According to a collision-limit estimate on PBE0-D3(BJ), the gas-phase reaction Hf(OMe)3(OSiMe3) → Hf(OMe)3 + OSiMe3 (remark: not checked against measurements) has an upper-bound log10 k(p→∞) at 200 °C, with k in s⁻¹ of -40.2, an upper-bound log10 k(p→∞) at 300 °C, with k in s⁻¹ of -29.6 and an upper-bound log10 k(p→∞) at 400 °C, with k in s⁻¹ of -22.1.

At the r²SCAN+rVV10 level, an unsupported (110) slab of rutile SnO2 (space group P42/mnm) containing 6 cation layers (2×1 cell, bare, 1 Ti_Sn per 43 Å² cell, dopants in the outermost cation layer) (remark: not checked against measurements) shows a solution energy (taking up rutile TiO2 and giving off rutile SnO2) of -0.253 eV per Ti and a change in E_vac(dopant side) − E_vac(far side) due to doping of -0.60 eV.

At the HISS level, C on Si's site near the interface of nitrided SiO2 on the polar faces of 4H-SiC (interface 2: nitrided SiO2/4H-SiC(000-1), C face, depth into amorphous SiO2: 1.9 Å, site coordination: 4 O) (remark: one site in one model; the same calculation in HSE06 missed its lab check) shows an effective U for charge state +1 of 0.66 eV.

According to r²SCAN, selenium-doped InSb (F-43m) with a dopant concentration of 9.0×10²⁰ atoms/cm³ (6.25% of the antimony replaced) (ordered neutral dopants, r2SCAN+rVV10 lattice parameters of the pristine host, spin-orbit coupling neglected) (remark: not checked against measurements; the doped cell's gap is inverted) has an E_V(doped) − E_V(undoped) with the host cores aligned of -0.129 eV, a band-unfolding weight of the VBM state of 94 %, a Se character of the VBM of 2.1 %, a shift of the conduction band minimum on doping, referenced to the host atomic cores of -0.285 eV, a fraction of spectral weight preserved at the conduction band edge of 92 % and a Se contribution to the conduction band minimum of 2.5 %.